Simulation summary

## CuAg$_{2}$Au$_{2}$Zn intermetallic [Pmc2$_{1}$]
r2SCAN results
colour CIELAB (L*): 91
colour CIELAB (a*): 1
colour CIELAB (b*): 17
colour CIELAB (C*): 17

## Ir$_{3}$Zn$_{4}$ intermetallic [P6$_{3}$/m]
r2SCAN results
colour CIELAB (L*): 82
colour CIELAB (a*): -1
colour CIELAB (b*): 4
colour CIELAB (C*): 4